DFT results

formula; space group; theory; result
Mg2ZnO3; No. 164; Meep, on r²SCAN with the gap of HSE06; metalens zone efficiency at 633 nm 16.8 %
RuSeS; No. 198; r²SCAN; net spin moment 0.00 μ_B/atom